Calculated properties

According to HSE06, the calcium tin germanide Ca6Sn2Ge in P-62m, #189 has a calculated minimum direct energy gap of 0.34 eV, a calculated band gap in the presence of spin-orbit coupling of 0.16 eV and a calculated smallest same-k valence-to-conduction gap with SOC of 0.32 eV.

According to HSE06, ErIBr2 in C2/m, #12 (remark: 4f levels left out) has a calculated minimum direct energy gap of 4.50 eV, a calculated band gap in the presence of spin-orbit coupling of 3.99 eV and a calculated smallest same-k valence-to-conduction gap with SOC of 4.37 eV.

At the r2SCAN level, Be3(AsO4)2·2H2O in C2/c, #15 shows a calculated minimum direct energy gap of 5.17 eV.

At the HSE06 level, rubidium calcium carbonate fluoride in P-6m2, #187 shows a calculated minimum direct energy gap of 6.15 eV and a calculated band gap in the presence of spin-orbit coupling of 6.15 eV.